First-principles data

self-diffusion along the symmetric tilt grain boundary of hcp Ru (boundary plane (10-13), tilt axis [1-210]) by GGA-PBEsol (remark: the same calculation in r2SCAN missed its lab check) -> formation energy of the Ru vacancy 2.17 eV, formation energy of the Ru self-interstitial 4.66 eV